DFT results

| Crystal | Space group | Functional | Remark | Formation energy referenced to the Cmmm phases of Na2GeBr4 and Na2GeCl4 [meV atom⁻¹] |
|---|---|---|---|---|
| Na2GeBr2Cl2 | Cmmm, no. 65 | DFT-HSE06 | doubtful: the cell and its end members may not have kept one structure | -8.634 |